First-principles data

compound  system  theory  remark  E(anion//anion) − E(anion//neutral) [eV]
gaseous GaCl(OiPr)  name: chloro(isopropoxo)gallium  ωB97M-V//ωB97X-D3(BJ)  -  -0.80
gaseous TaHCl2  name: dichlorohydridotantalum  ωB97M-V//ωB97X-D3(BJ)  a ground state's spin is unsure  -0.15
gaseous NHCl  name: chlorohydridonitrogen  ωB97M-V//ωB97X-D3(BJ)  -  -0.17
gaseous Mo(OMe)3  name: trimethoxomolybdenum  ωB97M-V//ωB97X-D3(BJ)  -  -0.10
gaseous MoH2  name: molybdenum dihydride  ωB97M-V//ωB97X-D3(BJ)  spin-contaminated  -0.56
gaseous Ni(OH)(Me-amd)  name: (N,N'-dimethylacetamidinato)(hydroxo)nickel  ωB97M-V//ωB97X-D3(BJ)  -  -0.34
gaseous RuH2Cl  name: chlorodihydridoruthenium  ωB97M-V//ωB97X-D3(BJ)  a species has a lower, rearranged form  -0.83
gaseous MnH(CO)4  name: tetracarbonylhydridomanganese  ωB97M-V//ωB97X-D3(BJ)  -  -0.29